DFT results

Within harmonic transition-state theory on RPBE//rev-vdW-DF2, the reaction MoH2Cp2* → MoH2(cyclo[CCHCHCHCH])(Cp)* + H* on Si-terminated tetragonal MoSi2(112) (remark: the surface itself rearranges; the barrier may be too low, as DFT didn't follow the whole path; a much lower path may exist) is found to have a log10 of the forward rate constant in s⁻¹ at 200 °C of -3.1, a log10 of the forward rate constant in s⁻¹ at 300 °C of -0.4, a log10 of the forward rate constant in s⁻¹ at 400 °C of 1.5, a base-10 logarithm of the per-site reverse rate constant in s⁻¹ at 300 °C and unit coverages of -6.1 and a log10 of the reaction probability per incident gas molecule at 300 °C of -17.5.

the reaction Mo(HCl)(NH)Cl3* → Mo(NH)Cl3* + HCl* on Mo/N-terminated β-Mo2N(001) was studied in harmonic transition-state theory on r2SCAN+rVV10//rev-vdW-DF2 (remark: the same calculation in rev-vdW-DF2 missed its lab check on barriers; only an estimate, as no saddle converged), where its log10 of the forward rate constant in s⁻¹ at 200 °C equals 8.0, its log10 of the forward rate constant in s⁻¹ at 300 °C equals 8.8 and its log10 of the forward rate constant in s⁻¹ at 400 °C equals 9.4.